{"formula": "cubic BaO(100)/trigonal AgScSe2(10-12) heterojunction", "xc": "r2SCAN+rVV10 with HSE06 band edges", "ΔEv (BaO relative to AgScSe2) [eV]": -0.90, "ΔEc (BaO relative to AgScSe2) [eV]": 0.97}